Benchmark for Sr3Ga3NbSi2O14 (P321)

Density
- calculated, r2SCAN meta-GGA: 4.63 g/cm³
- calculated, HSE06 hybrid DFT: 4.61 g/cm³
- measured: 4.65 g/cm³ (langasite type, single crystal, 298 K)

Static dielectric constant
- calculated, r2SCAN meta-GGA: 14.4
- measured: 21.9 (Ca3Ga2Ge4O14 type, single crystal, along c)
- measured: 12.4 (Ca3Ga2Ge4O14 type, single crystal, in the basal plane)